Simulation summary

AgZn3InS5 (space group P1, No. 1), at 2 GPa by r²SCAN => frequency of the lowest Γ-point optical mode (negative values denote imaginary frequencies) 43.06 cm-1, one-third of the trace of the high-frequency dielectric tensor 5.793, zero-frequency electronic refractive index (directional average) 2.407 [observed: AgZn3InS5 (phase not stated) at ambient pressure: refractive index = 2.5 (at 532 nm, along c, 298 K)]
YAgOSe (space group R-3m, No. 166) by GGA-PBEsol => frequency of the lowest Γ-point optical mode (negative values denote imaginary frequencies) 76.08 cm-1
LaPtSi2 (space group R-3m) by PET-OMAD-S (machine-learned potential) => frequency of the lowest Γ-point optical mode (negative values denote imaginary frequencies) 100.2 cm-1
Ga3PAsSb (space group Imm2, No. 44) by r²SCAN => frequency of the lowest Γ-point optical mode (negative values denote imaginary frequencies) 64.39 cm-1
Al2SeSTe (space group Cc), on the lattice of Ga2SeSTe by SevenNet-l3i5 (machine-learned potential) => frequency of the lowest Γ-point optical mode (negative values denote imaginary frequencies) 39.88 cm-1
PbCdSTe (space group Cm, No. 8), using the PbGeSTe cell parameters by r²SCAN => frequency of the lowest Γ-point optical mode (negative values denote imaginary frequencies) 25.67 cm-1
Tl2ICl (space group Amm2, No. 38), -0.5% equibiaxial strain in (001) by rVV10 => frequency of the lowest Γ-point optical mode (negative values denote imaginary frequencies) 15.09 cm-1
Mn4Pd3Pt (space group P4/mmm) by r²SCAN (remark: not the ground state) => frequency of the lowest Γ-point optical mode (negative values denote imaginary frequencies) 65.43 cm-1